CoPt2Se6 in C2/m by r²SCAN+rVV10 (remark: elastically unstable) → elastic stiffness C44 37.6 GPa, elastic stiffness C55 7.4 GPa, elastic stiffness C66 0.0 GPa, elastic stiffness C15 -4.3 GPa, elastic stiffness C25 15.3 GPa, elastic stiffness C35 13.2 GPa
Na3Bi2NpTe6 in C2/m by r²SCAN+rVV10 → mean Bader charge on sodium atoms 0.85 e, mean Bader charge on bismuth atoms 0.89 e, mean Bader charge on neptunium atoms 1.68 e, mean Bader charge on tellurium atoms -1.00 e
Zr4AgZn3 in P4/mmm by r²SCAN → Zr 4d projected DOS at the Fermi level (states/eV per Zr atom) 1.50, Ag 4d projected DOS at the Fermi level (states/eV per Ag atom) 0.26, Zn 3d projected DOS at the Fermi level (states/eV per Zn atom) 0.013
Ga8BiAs7 in F-43m by r²SCAN → E(VB) − E(VB−1) 0.00 eV
Ti6As2O in C2/m by r²SCAN → zz component of the As electric-field-gradient tensor in its principal axis system 4.56 ×10²¹ V/m², η of the EFG at As 0.14, magnitude of the As quadrupole coupling constant 34.3 MHz, frequency of the uppermost As NQR line 17.2 MHz, zz component of the O electric-field-gradient tensor in its principal axis system 2.41 ×10²¹ V/m², η of the EFG at O 0.48
Y2Ir3CuAl4 in P-4m2 by r²SCAN (remark: metallic, and in good metals electrons carry most of the heat) → B/G ratio 4.72, P-wave velocity V_P 4.48 km/s, shear wave velocity 1.82 km/s, average elastic wave velocity v_m 2.06 km/s, Debye temp. 236 K, minimal lattice thermal conductivity (k_min) 0.67 W/m-K
BaYbCo4O7 in Cc by r²SCAN+U → magnetization 0.13 T
Ce2Zn5Pb in Cmcm by r²SCAN → Fermi-level density of states g(E_F) in the presence of SOC 0.58 per eV per atom
CaPd4Sn6 in I-42m by r²SCAN → average Bader volume per Ca atom 14.6 Å^3, average Bader volume per Pd atom 20.9 Å^3, average Bader volume per Sn atom 25.1 Å^3
TiNbF6 in I4/mmm by r²SCAN+U → electron effective mass for density of states calculations 13 m0, CB effective density of states at 300 K 1.1e+21 per cm³, energy offset of the next same-spin conduction band 0.00 eV, ΔE from CBM to opposite-spin CBM 0.59 eV, hole effective mass m_h* 5.3 m0, hole DOS effective mass 13 m0
K3Ta2AsS11 in Cc by r²SCAN+SOC → r2SCAN E_g w/ SOC 2.11 eV [experiment: optical gap = 2.21 eV (powder, electronic absorption spectroscopy)]
Cu5Au in P4/mmm by r²SCAN → Fermi-level density of states g(E_F) in the presence of SOC 0.28 per eV per atom